At the PBEsol level, Pr2Ag2ZnHgGa4 [C222] shows a volume per atom of 20 Å^3/atom. At the HSE06 level, NbRuRhAl [I-4m2] shows a density of states within about 0.2 eV of the Fermi energy of 0.250 states/eV per atom, an average v_F of 6.954 10⁵ m/s, an arithmetic mean of the Voigt and Reuss shear moduli of 111.3 GPa, a VRH Young's modulus of 289.9 GPa, a C11 of 354.2 GPa and a C12 of 192.3 GPa. At the r2SCAN level, PdZrF6 [R-3] shows a density of states within about 0.2 eV of the Fermi energy of 0.910 states/eV per atom. According to RPA@r2SCAN, Mo2Ru [Fd-3m] has a ΔH_f of 0.4 eV per atom.